freestanding (-111)-oriented monoclinic ZrO<sub>2</sub> (P21/c) thin film with a thickness of 6 cation layers, without passivation, 1 Ta and 1 N on Zr and O sites respectively, in a 44 Å² cell, dopants in the subsurface cation layer
functional: r2SCAN+rVV10
remark: not checked against measurements
ΔE<sub>sol</sub> for host + monoclinic TaON → doped host + monoclinic ZrO<sub>2</sub>: 0.310 eV per Ta
change in E<sub>vac</sub>(dopant side) − E<sub>vac</sub>(far side) due to doping: 0.12 eV

Ti<sub>2</sub>CN (No. 141), vacancy-mediated beryllium diffusion, atomically ordered alloy, impurity substituting for titanium and paired with a vacant titanium site
functional: r2SCAN meta-GGA
Q<sub>Bader</sub>(Be), lowest-energy state: 1.71 e
Be magnetic moment in the lowest-energy configuration: 0 μB
ΔV<sub>rel</sub> (ground state): -3.3 Å3
shortest Be–N interatomic distance in the most stable configuration: 1.69 Å
shortest Be–C interatomic distance in the most stable configuration: 1.78 Å

SiHMe3 adsorbed on fluorinated bixbyite In2O3(111), with 3.4 bridging F per nm², 0.56 intact molecules per nm²
functional: HSE06-D3//r2SCAN+rVV10
remark: not checked against measurements; at best metastable, as a reacted form is lower in r2SCAN+rVV10
E<sub>ad</sub> (negative values indicate attraction to the surface): -0.96 eV

Ga<sub>7</sub>AlAs<sub>8</sub> (No. 216), substitutional tungsten impurity at the aluminum site, ordered compound, μ<sub>i</sub> set to the pure elements
functional: rev-vdW-DF2 with HSE06 band edges
remark: not checked against measurements
energy of defect formation with the Fermi level at the gap centre: 3.87 eV
stable charge state q at midgap E<sub>F</sub>: 1 e

an extra Co atom in amorphous SiO2 with one OH group to six Si, charge +1, Fermi level at mid-gap, mean over cells' lowest sites
functional: PBEsol on r2SCAN geometries
remark: not checked against measurements; the glass is a bond-switching model
insertion energy relative to bulk Co: 3.20 eV
solution energy referenced to the isolated Co atom: -2.62 eV

freestanding (001)-oriented ZrO<sub>2</sub> thin film 6 cation layers thick, cut from the ferroelectric orthorhombic Pca2_1 phase, bulk polarization along c, 1×2 supercell (53 Å²) containing 2 Dy in place of Zr in the central layers and 1 O vacancy, with 2 OH⁻ bound to the positive termination and as many H⁺ to the negative
functional: r2SCAN+rVV10
remark: not checked against measurements; the doped film is only metastable
average bond-vector change from doping in cation layer 1, counting from the positively polarized face: 0.03 Å
average bond-vector change from doping in cation layer 2, counting from the positively polarized face: 0.05 Å
average bond-vector change from doping in cation layer 3, counting from the positively polarized face: 0.17 Å
average bond-vector change from doping in cation layer 4, counting from the positively polarized face: 0.34 Å
average bond-vector change from doping in cation layer 5, counting from the positively polarized face: 0.52 Å
average bond-vector change from doping in cation layer 6, counting from the positively polarized face: 0.49 Å

bare tetragonal SrTiO3(001), SrO-ended, ordered monolayer of the amine C12H27N (R-NH2 → RNH2*, R = dodecyl), coverage 4.95 molecules nm⁻², 3 per surface cell
functional: rev-vdW-DF2
remark: this kind of calculation missed its lab check; such changes were mostly too negative
work function change upon coating (vacuum level shift, no band bending): -0.42 eV

interstitial H near the monoclinic ZrO<sub>2</sub>(001)/amorphous SiO<sub>2</sub> interface, depth of 0.4 Å in amorphous SiO<sub>2</sub> from interface 1, 1 O neighbor(s) in charge state +1, 2 Zr neighbor(s) in charge state -1
functional: HISS
remark: one site in one model; its depth differs with its charge; the same calculation in HSE06 missed its lab check
trap energy above the monoclinic ZrO<sub>2</sub> valence band, +1/-1 transition: 4.92 eV

clean AlAs(110) surface, reaction Si2H6(g) → SiH3* + SiH3* (dissociative adsorption; SiH3 goes to the Al atom and SiH3 to the As atom) at two bonded surface atoms (bare Al and bare As), A<sub>cell</sub> = 1.36 nm²
functional: transition-state theory on RPBE//r2SCAN+rVV10
remark: r2SCAN+rVV10 missed its lab check on barriers
log10 of the pseudo-first-order rate constant (s⁻¹) for reaction of a free site with the gas at 1 Torr and 400 °C: -8.2
log10 of the pseudo-first-order rate constant (s⁻¹) for reaction of a free site with the gas at 1 Torr and 550 °C: -6.3
log10 of the pseudo-first-order rate constant (s⁻¹) for reaction of a free site with the gas at 1 Torr and 700 °C: -5.0

amorphous In-Ga-Zn-O (In:Ga:Zn = 1:2:1), O atom (neighbours In at 2.14 Å (which has 5 O), In at 2.17 Å (6 O), Zn at 2.18 Å (5 O), In at 2.19 Å (6 O); 2.9 Å from the defect) at an O vacancy holding one H (charge +1; as H on metal; the missing O was bonded to 1 In and 2 Ga; nearest metals Ga at 1.7 Å, In at 2.7 Å, Ga at 2.9 Å, Ga at 3.0 Å and Zn at 3.1 Å)
functional: r2SCAN meta-GGA
remark: such values missed their lab check; a learned potential made the glass
¹⁷O quadrupolar coupling constant C_Q: -3.34 MHz
quadrupole asymmetry parameter η: 0.86

amorphous gallium zinc oxide with an atomic Ga:Zn ratio of 2:1, O atom (bonded to 2 Ga and 1 Zn; 2.84 Å from the defect) at an O vacancy holding one H (charge -1; as H on metal; the missing O was bonded to 2 Ga and 1 Zn; nearest metals Ga at 1.7 Å, Zn at 2.0 Å, Ga at 2.5 Å, Zn at 3.0 Å and Ga at 3.1 Å)
functional: HSE06 on r2SCAN geometries
remark: such values missed their lab check; a learned potential made the glass; metals trap two of the electrons
¹⁷O quadrupolar coupling constant C_Q: 5.84 MHz

gas-phase dissociation PdMe2(PMe3) → PdMe2 + PMe3
functional: PBE0-D3(BJ)//ωB97X-D3(BJ)
remark: not checked against measurements
energy required to break the bond at T = 0 K: 1.37 eV

NbB<sub>2</sub> (No. 191), vacancy-mediated osmium diffusion, replacing niobium, with a niobium-site vacancy as its partner
functional: optB86b-vdW on r2SCAN geometries
remark: not checked against measurements; activation energies built on it missed their lab check
in-plane migration barrier, (001) plane: 4.57 eV
upper bound on the migration barrier for three-dimensional diffusion: 7.45 eV
highest transition-state energy among the impurity hops, referenced to the ground-state impurity–vacancy complex: 2.76 eV

alpha-Al<sub>2</sub>O<sub>3</sub> (No. 167), substitutional lanthanum impurity at the aluminum site paired with a substitutional yttrium impurity at the aluminum site, charge +1, spin 1/2, about C1 symmetry, nucleus: Al with 6 O at 1.84 to 1.97 Å, 1.87 Å from the atom with the most spin
functional: r2SCAN on HSE06 geometries
²⁷Al C<sub>Q</sub>: 2.22 MHz
spin-up minus spin-down electron count in the atom's Voronoi cell: -0.004 electrons

Co(CO)<sub>2</sub> on Al/Co-terminated CoAl(110) in the presence of preadsorbed CO (6.6 × 10¹⁴ cm⁻²), slab cell with a surface area of 0.91 nm²
functional: r2SCAN+rVV10//rev-vdW-DF2
remark: the same calculation in rev-vdW-DF2 missed its lab check on clean surfaces; the energy of spin polarization is rev-vdW-DF2's; the program warned about an electronic state; the layer rearranges into a higher form than its reference, and a lower one may exist; the slab's lower magnetic state isn't used
E<sub>f</sub> (vs. Co(s), CH<sub>4</sub>(g), H<sub>2</sub>O(g), H<sub>2</sub>(g)): 3.90 eV

the gas-phase ligand exchange Pt(CH3)2(cod) + SiH3N(CH3)2 → Pt(N(CH3)2)(CH3)(cod) + SiH3CH3, cod: 1,5-cyclooctadiene
functional: r2SCAN-D4//ωB97X-D3(BJ)
remark: not checked against measurements
ΔH of reaction at 298 K: 40.2 kJ/mol

IrAl (No. 221), neutral aluminum vacancy
functional: RPBE on r2SCAN geometries
remark: not checked against measurements
defect formation energy with the Al chemical potential set to bulk Al: 1.24 eV

amorphous In-Zn oxide (In:Zn = 2:1), O atom (of a hydroxyl; neighbours In at 2.13 Å (which has 5 O), Zn at 2.25 Å (4 O), In at 2.28 Å (6 O); H at 1.018 Å; 1.02 Å from the defect) at interstitial H (charge +1; as a hydroxyl; nearest metals In at 2.5 Å, In at 2.6 Å, Zn at 2.7 Å, In at 2.8 Å and Zn at 2.9 Å)
functional: r2SCAN ΔSCF
remark: a learned potential made the glass; without the cell's charged background, about 0.2 eV higher per unit of positive charge
O 1s BE shift vs. mean O BE of the defect-free film: 1.41 eV

gas-phase proton-transfer reaction SnCl<sub>4</sub> + CH<sub>3</sub>CH<sub>2</sub>OH → Sn(CH<sub>3</sub>CH<sub>2</sub>O)Cl<sub>3</sub> + HCl
functional: r2SCAN-D4//ωB97X-D3(BJ)
remark: the same calculation in ωB97M-V missed its lab check on activation energies; the saddle lies below the separated products
enthalpy barrier at 298 K with respect to the free reactants on the singlet potential energy surface: 26.4 kJ/mol

4H-SiC(0001) surface with 1 ML OH (one per outermost Si atom), ordered monolayer of the silanetriol C11H27NO3Si (O-H* + R-Si(OH)3 → O-Si(OH)2R* + H2O, R = 11-aminoundecyl), coverage 4.88 molecules nm⁻², 2 per surface cell
functional: r2SCAN+rVV10 on rev-vdW-DF2 geometries
remark: not checked against measurements; on the hexagonally stacked one of this polytype's two terraces; the silanes aren't cross-linked
grafting energy per molecule from the vapour onto the ungrafted surface (favourable when negative): -0.88 eV

interstitial H in amorphous In-Si-Zn oxide (In:Si:Zn = 3:1:2), 145-atom sample no. 6
functional: HISS
remark: a learned potential made the glass; the activation energy is too high, to judge by measurements on In-Ga-Zn oxides
percolation barrier for migration, referenced to the deepest site, charge +1: 1.29 eV

Os monomer on Pd(111)
functional: transition-state theory on r2SCAN+rVV10 with PBEsol's prefactor
remark: this method missed its lab check on barriers; functionals disagree on its spin; the slab's magnetism may be an artefact; only a scale, as the barrier is under 3 kT
Γ<sub>hop</sub> per path in the easiest direction at 250 °C: 1.4e+11 s⁻¹
Γ<sub>hop</sub> per path in the easiest direction at 400 °C: 2.7e+11 s⁻¹

bare MgO(100), reaction MgCl2(PEt3)* + 2 H* (on O) → Mg vacancy holding 2 H + MgCl2(PEt3)(g) at a top Mg atom (originally bonded to 5 O), 1.41 nm² cell
functional: r2SCAN+rVV10
remark: not checked against measurements; a state may be metastable
energy required for desorption of the etch product: 3.12 eV

V (Im-3m), (110) surface, 16.9 Å slab, relaxed in the 1×1 cell, cut between atomic planes 2.11 Å apart
functional: r2SCAN meta-GGA
remark: r2SCAN probably overstates the clean faces' magnetism
workfunction: 4.5 eV
observed: V (Im-3m): work function = 4.3 eV (bulk)